Computed values

magnesium hafnate (Cmce) | SevenNet-0 (machine-learned potential) | formation energy: -3.17 eV per atom
TaPbSe2 (P-6m2) | PET-OMAD-S (machine-learned potential) | formation energy: -0.69 eV per atom
Pr₂Mn₁₇C₂ (C2/m) | GGA-PBE | formation energy: 0.00 eV per atom
V₂WMoS₈ (P6̄m2) | DFT-LDA (remark: doubtful) | formation energy: -1.25 eV per atom
HfNbCN (P3m1) | r²SCAN (remark: doubtful: it includes the strain energy of another functional's geometry) | formation energy: -1.26 eV per atom
MgCd2Zn5O8 (P3m1) | GGA-PBEsol | formation energy: -1.47 eV per atom
CSi₃O₈ (P3m1) | r²SCAN | formation energy: -2.38 eV per atom
YScGa2O6 (P-3m1) | GGA-PBEsol | formation energy: -2.80 eV per atom